* bare (0001) surface of α-Al2O3, Ta atom (bonded to 5 F, and to 3 O of the surface) of intact adsorbed TaF5, coverage 0.73 per nm²: r2SCAN ΔSCF on r2SCAN+rVV10 geometries (remark: not checked against measurements; less sure for a transition metal in a compound) initial-state part of the Ta 4f7/2 shift (relative to Ta bonded to 5 F in gaseous TaF5) -0.51 eV